Calculated properties

Calculations on HgZn2S3 [Imm2] with r2SCAN+rVV10 yield an energy of formation of -0.7 eV/atom.
With r2SCAN+rVV10, we obtain for FeNbSe3 [P21/m] a barrier to sliding of 3.22 meV/Å² and a barrier to sliding, at the harder gap if there are two of 3.22 meV/Å².